Simulation summary

* LaMgNi$_2$Ge$_2$(10$\bar{1}$3) slab [P$\bar{3}$m1, trigonal], spin-restricted: DFT-r2SCAN work function 3.60 eV
* PaHfTc2 [Fm-3m], (211) surface: r2SCAN+rVV10 work function 3.54 eV
* V$_6$IrSi(110) slab [Pm$\bar{3}$, cubic]: DFT-r2SCAN work function 4.13 eV
* YMgSn$_2$(101) slab [I$\bar{4}$2m, tetragonal]: DFT-r2SCAN work function 3.87 eV
* Li$_3$BaGe$_2$(40$\bar{1}$) slab [C2/m, monoclinic]: DFT-r2SCAN work function 2.34 eV
* Pd3P [Pnma], (010) surface: DFT-r2SCAN work function 4.46 eV
* Nb$_5$Te$_4$(110) slab [I4/m, tetragonal]: DFT-PBEsol work function 3.84 eV
* Gd$_2$Os(010) slab [Pnma, orthorhombic]: r2SCAN+rVV10 work function 3.01 eV
* PdCuZn$_3$(015) slab [Pnma, orthorhombic]: DFT-r2SCAN work function 4.73 eV
* ThRu2B2 [Fddd], (011) surface: DFT-PBEsol work function 3.15 eV
* NbReSi(111) slab [Pnma, orthorhombic]: DFT-r2SCAN work function 4.39 eV
* La$_2$TlIn(111) slab [P4/mmm, tetragonal]: DFT-r2SCAN work function 3.19 eV